Simulation summary

Li3ScTi4Co2Ni3Ge5 (C2, No. 5) | HSE06 | calculated energy band gap 1.15 eV